We ran SCAN on cubic perovskite PbTiO3 (initial space group: Pm-3m) (remark: doubtful: it includes the strain energy of another functional's geometry) and found that its total-energy difference E − E_I4/m is 15.91 meV per atom.